Calculated properties

formula, space group, case, method, remark, result
Fe2CoGe, P4/mmm, -, r²SCAN, -, density of states within about 0.4 eV of the Fermi level 0.651 states/eV per atom; spin polarisation near the Fermi level -45.56 %; largest spin moment on one atom 2.896 μB
L21 Co₂GaMn, -, -, r²SCAN, -, volume 11.4 Å³/atom
monoclinic BiIn₂S₂Sb, #8, -2% strain applied along the [010] axis, r2SCAN+D3(BJ), -, "energy relative to the unstrained cell 2.248 meV/atom; uniaxial stress, positive in tension -1.230 GPa"
Ti2MoAl5, I4/mmm, -, PET-OMAD-S (machine-learned potential), -, elastic constant C44 108.4 GPa; Poisson's ratio (Hill average) 0.362
CuAg2C3N3Se2S, Cm, -, PBEsol, -, mean electronic relative permittivity 4.284; long-wavelength refractive index (mean over directions) 2.070
orthorhombic GeSi₇Sn₂, #44, -, PBEsol, -, bulk modulus 77 GPa
1T-SnSe2, P-3m1, "+4.5% uniaxial strain along [11-20], other dimensions held", LDA, -, "energy relative to the unstrained cell 16.02 meV/atom; uniaxial stress, positive in tension 4.365 GPa"
tetragonal BaGeSi₂Zn₄, #123, -, HSE06, -, density of states within about 0.2 eV of the Fermi level 0.131 states/eV per atom
hexagonal vanadium disilicide, -, -, HSE06, -, density of states within about 0.2 eV of the Fermi level 0.376 states/eV per atom
tetragonal BeCl₄Cu₂, #121, -, PET-OMat-S+D3(BJ) (machine-learned potential), -, formation energy -1.00 eV/atom
monoclinic S₂Se₄SnZr₂, #5, -, mTASK, -, electron effective mass 0.48 m_e
Ag3AsO4, P-43n, -, LDA, -, density of states within about 0.4 eV of the Fermi level 0.318 states/eV per atom
hexagonal BCaMg₂N₃, #194, -, PBEsol, -, volume 14.2 Å³/atom
trigonal AlInN₃Sc, #156, -, r²SCAN, -, lattice constant a 3.129 Å; lattice constant c 7.645 Å; density 5.860 g/cm³; mean distance to the nearest neighbour 2.178 Å; shortest distance from In to its first shell of neighbours 2.277 Å; longest distance from In to its first shell of neighbours 2.311 Å
tetragonal molybdenum monoboride, -, ε_biax = +0.8% in the (100) plane, HSE06, without LO-TO splitting, highest zone-center phonon 690 cm-1
CaMg5P4, P-3m1, +1.6% biaxial strain in the (0001) plane, HSE06, -, "theoretical smallest direct gap 2.544 eV; energy relative to the unstrained cell 4.850 meV/atom; mean in-plane stress, positive in tension 2.314 GPa"
tetragonal AlGaN₄Sc₂, #99, -, PBEsol, -, bulk modulus 218 GPa
NaBO2, Cmc21, -, HSE06, without LO-TO splitting, highest zone-center phonon 1484 cm-1
orthorhombic Ca₂CsO₅Ta, #71, -, CAM-B3LYP, -, bulk modulus 117 GPa
cubic AuBaCaP, #216, -, PBEsol, -, theoretical smallest direct gap 0.765 eV
HfZrC, Pmn21, -, PBEsol, -, resistivity at 300 K 24.2 μΩ cm
MgPt2Al, P4/mmm, -, PBEsol, -, bulk modulus 159 GPa
trigonal Al₃As₂P, #156, at p = 3 GPa, r²SCAN, -, theoretical smallest direct gap 2.899 eV
tetragonal AsAuPd₅, #123, -, r²SCAN, -, density of states within about 0.2 eV of the Fermi level 0.438 states/eV per atom